compound, space group, theory, theoretical band gap [eV]
cubic InCrF₄, P-43m, PBE, 0.0
tetragonal RuCoPtRh, P4mm, WC, 0.0